First-principles data

PBE predicts that the (11-20) surface of Na3Ag2Cl5 (R-3m) (8.1 Å film) has an ionization potential of 5.70 eV.
PBE gives In5GaAs6 (Cm) a cell length a of 7.489 Å, a b-axis length of 12.97 Å, a length of lattice vector c of 7.488 Å, a ρ of 5.292 g/cm^3, a nearest-neighbor distance averaged over all atoms of 2.600 Å and a lattice angle β of the conventional cell of 109.5 deg.
r2SCAN gives a neutral oxygen-site vacancy (V_O) (next to 2 Ir and 1 Nb) in NbWIr2O8 (No. 65) (24-atom supercell) a DOS near EF (about ±0.4 eV) of 0.276 states/eV per atom.
PBE predicts that the (11-20) face of InGaSb2 (No. 156) (4.5 Å slab) has a nearest-neighbor distance averaged over all atoms of 2.690 Å, a film thickness t from the outermost nuclear positions of 3.057 Å and a separation of the closest pair of atoms of 2.645 Å.
PBE predicts that PbCdTe2 (No. 166) has a C33 of 64.13 GPa and a C44 of 21.78 GPa.
PBEsol gives Mg2SnSiO6 (No. 146) a cell length a of 5.043 Å, a length of lattice vector c of 13.62 Å, a ρ of 4.838 g/cm^3, a nearest-neighbor distance averaged over all atoms of 1.882 Å and a mean interatomic distance between magnesium and its 3 nearest neighbouring atoms of 2.036 Å.
r2SCAN+SOC predicts that a neutral tungsten-site vacancy (V_W) in Ta2WC3 (No. 11) (24-atom supercell, referenced to the pure elements) (remark: doubtful: it includes the strain energy of another functional's geometry) has a defect formation energy of 0.65 eV.
r2SCAN predicts that a neutral ruthenium-on-thorium antisite defect (Ru_Th) in ThRu2 (No. 141) ((001) biaxial strain ε = +1%, 24-atom cell, Th-rich limit) has a defect formation energy of 2.82 eV.
LDA gives a bismuth dopant on a tin site (Bi_Sn) (next to 3 S and 3 Se) in SnSSe (No. 8) (doped with 12.5% bismuth) (remark: doubtful) a net spin magnetization integrated over the cell of 0.466 μB and a maximum local spin moment of 0.083 μB.
PBEsol predicts that KTlCr2F6 (No. 225) has a maximum local spin moment of 3.184 μB.
r2SCAN+rVV10 gives Co3Al2Fe (No. 164) a DOS near EF (about ±0.4 eV) of 0.379 states/eV per atom, a spin polarization ratio near the Fermi energy of 13.24 % and a maximum local spin moment of 2.892 μB.
PBEsol predicts that the (11-20) face of Mg4InSb (No. 166) (7.1 Å slab) has a nearest-neighbor distance averaged over all atoms of 2.884 Å, a film thickness t from the outermost nuclear positions of 5.103 Å and a separation of the closest pair of atoms of 2.827 Å.
LDA predicts that Cr3Fe2 (C2/m) has a formation energy of 0.05 eV atom⁻¹.
HSE06@PBE predicts that a neutral C interstitial in alpha-cristobalite-like CO2 (P41212) (24-atom cell) has a computed widest DOS gap near the Fermi level EF of 5.221 eV and a computed energy separation between the highest filled and lowest empty states of 5.221 eV.
r2SCAN predicts that B5P3As2 (No. 160) has a cell length a of 3.278 Å and a length of lattice vector c of 40.15 Å.
PBE gives the (110) face of TiTaSi4 (No. 22) (4.2 Å slab) a DOS near EF (about ±0.2 eV) of 0.712 states/eV per atom.
PBEsol gives the (010) face of cotunnite-type calcium hydride (5.3 Å slab) an ionization potential of 4.31 eV.
LDA gives Cl substituting for O (site 1 of 2) in YScO3 (R32) (1 in 18) a computed widest DOS gap near the Fermi level EF of 3.964 eV and a computed energy separation between the highest filled and lowest empty states of 0.000 eV. Experiment gives YScO3 (phase not stated) a band gap of 5.8 eV (film, co-sputtered on Ge).
PBE gives the (11-20) surface of MgZn2S2Se (P3m1) (7.9 Å film) an electron affinity of 3.64 eV.
PBE predicts that a neutral carbon-site vacancy (V_C) in CdZnC4N4S4 (No. 82) (28-atom supercell) has a net spin magnetization integrated over the cell of 2 μB and a maximum local spin moment of 1.140 μB.
LAK gives In3GaP3As (R3m) a computed widest DOS gap near the Fermi level EF of 0.895 eV and a computed energy separation between the highest filled and lowest empty states of 0.895 eV.
PBE predicts that the (10-10) face of CoAl2 (No. 164) (4.8 Å slab) has a surface formation energy of 1.19 J m-2.
vdW-DF-cx gives the (11-20) face of CdHgSSe (No. 156) (4.3 Å slab) (remark: doubtful: it includes the strain energy of another functional's geometry) a surface formation energy of 0.35 J m-2.
r2SCAN+rVV10 gives a neutral palladium-on-silicon antisite defect (Pd_Si) (next to 4 Pd and 5 Pt) in PtPdSi (No. 38) (36-atom supercell, referenced to the pure elements) (remark: doubtful: it includes the strain energy of another functional's geometry) a defect formation energy of 2.68 eV.
LDA predicts that the (11-20) face of BaSrPI (No. 160) (6.9 Å slab) (remark: doubtful: it includes the strain energy of another functional's geometry) has a surface formation energy of 0.71 J m-2.
AM05 predicts that lithium bismuthate (LiBiO3) (No. 148) has a mh* (harmonic average over directions) of 3.589 m0.
PBEsol gives the (010) face of TaW2Mo (No. 35) (6.8 Å slab) a DOS near EF (about ±0.2 eV) of 0.946 states/eV per atom.
HSE06@PBE predicts that spinel silicon nitride has a computed band-gap energy of 4.66 eV. When it is measured, the band gap is 5.05 eV (γ, spinel).
RPBE gives a manganese dopant on a cadmium site (Mn_Cd) in cadmium sulphide (CdS) (No. 44) (doped at 1 in 16, biaxially strained by -1% in the (110) plane) a net spin magnetization integrated over the cell of 5 μB and a maximum local spin moment of 4.549 μB.
PBEsol predicts that a neutral Si-on-Pt antisite (4-fold site) in YPt2Si2 (P4/nmm) (30-atom cell, from the pure elements) has a defect formation energy of 1.28 eV.
PBE predicts that CuPt-ordered InAlP2 (remark: doubtful: it includes the strain energy of another functional's geometry) has a formation energy of -0.40 eV atom⁻¹.
PET-OMat-S (machine-learned potential) gives NbWAl6 (No. 123) a V/N of 15.6 A^3/atom.